First-principles data

monoclinic Pd$_{2}$NiTe$_{4}$ [C2/m, monoclinic], (001) facet, 11.6 Å film | HSE | work function φ: 4.85 eV
Hf6Zn7 [R-3m], (10-11) surface, 8.8 Å film | r²SCAN | work function φ: 3.69 eV
tetragonal ZrNbSn [I4/mmm, tetragonal], (100) facet, 8.0 Å film | rMS-RPBEl | work function φ: 3.92 eV
tetragonal Zr$_{2}$Ti$_{2}$BiSb [I4mm, tetragonal], (100) facet, 7.9 Å film | HLE17 | work function φ: 4.31 eV
IrRh2Pt [R-3m], (11-20) surface, 6.8 Å film | HSE12s | work function φ: 4.80 eV
tetragonal LaRuIrP$_{2}$ [P4/nmm, tetragonal], (100) facet, 4.2 Å film | vdW-DF-C09 | work function φ: 3.61 eV
Fe3Al, (10-10) film, about 9 Å thick ({10-10} on the underlying hexagonal axes), with Ru for the outermost Fe | GGA-PBEsol | work function φ: 4.68 eV
cubic MnAuCuAl [F$\bar{4}$3m, cubic], (110) facet, 6.5 Å film | r²SCAN | work function φ: 4.60 eV
rhombohedral Y$_{3}$C [R$\bar{3}$m, rhombohedral], (11$\bar{2}$0) facet, 7.1 Å film | r²SCAN | work function φ: 2.83 eV
FePd$_{2}$Zn, film, in (110) orientation,, about 8 Å thick, with Ag for the outermost Zn | vdW-DF-cx | work function φ: 4.60 eV
RhCo3 [P63/mmc], (0001) surface, 8.1 Å film | MS-PBEl | work function φ: 4.79 eV
monoclinic PtSbAs [P2$_{1}$/c, monoclinic], (001) facet, 12.5 Å film | r²SCAN | work function φ: 4.95 eV
YPd2Si [Pnma], (100) surface, 3.6 Å film | r²SCAN | work function φ: 3.95 eV
cubic PtBiSb [P2$_{1}$3, cubic], (001) facet, 9.9 Å film | DFT-LDA | work function φ: 4.66 eV
In2PSb [Amm2], (110) surface, 3.6 Å film | r²SCAN | work function φ: 4.58 eV
MnFe [P-3m1], (10-10) surface, 6.3 Å film | GGA-PBEsol (remark: doubtful) | work function φ: 4.84 eV
cubic Hf$_{2}$Co$_{6}$B [Fm$\bar{3}$m, cubic], (111) facet, 12.9 Å film | GGA-PBEsol | work function φ: 4.93 eV
cubic IrGe$_{2}$ [Fm$\bar{3}$m, cubic], (110) facet, 8.4 Å film | r²SCAN | work function φ: 4.80 eV
LuCd, film, in (110) orientation,, about 13 Å thick, with Hg for the outermost Cd | HSE | work function φ: 3.81 eV
monoclinic Zr$_{8}$C$_{3}$N$_{2}$ [C2/m, monoclinic], (110) facet, 5.6 Å film | DFT-LDA | work function φ: 2.75 eV
Ti6In2N [P-3m1], (10-10) surface, 15.3 Å film | HSE | work function φ: 4.18 eV
Zr4RhGa [I422], (100) surface, 13.3 Å film | r²SCAN | work function φ: 3.31 eV
orthorhombic LaScC [Pmmn, orthorhombic], (010) facet, 13.7 Å film | HSE | work function φ: 2.63 eV
tetragonal Ag$_{2}$Sn [I4/mmm, tetragonal], (100) facet, 5.5 Å film | r²SCAN | work function φ: 3.97 eV